We ran r²SCAN on Ba5Eu8Zn4O21 (space group I4/m) and found that its spin splitting between the valence band edges is 0.54 eV and its spin splitting between the conduction band edges is 3.29 eV.
When trigonal Mg7Au2 (space group P-3m1) is calculated with r²SCAN, the rigidity modulus is 20.3 GPa, the Young's modulus (Y) is 54.4 GPa, the negative ratio of transverse to axial strain is 0.34, the mass density is 5.24 g/cc, the hydrostatic bulk modulus is 56.3 GPa and the A^U is 2.0.
When TlIn2GaBr4 (space group P2/m) is calculated with HSE, the computed smallest direct gap is 1.77 eV, the bandgap calculated with spin–orbit coupling (SOC) is 1.67 eV and the computed smallest same-k valence-to-conduction gap with SOC is 1.67 eV.
When orthorhombic SiAs2 (space group Pbam) is calculated with r2SCAN+rVV10, the c-axis electron effective mass is 0.13 mₑ, the effective mass of electrons along the crystallographic b axis is 0.74 mₑ and the conduction-band effective mass along a is 1.0 mₑ.